Calculated properties

Ba4 O1 S3 (#12)
functional: r2SCAN
crystallographic density Dx: 4.668 g/cm³
avg. NN distance rNN: 2.997 angstrom
unit-cell parameter a: 16.66 angstrom
cell length b: 4.238 angstrom
c: 7.403 angstrom
β (conventional cell): 115.8 deg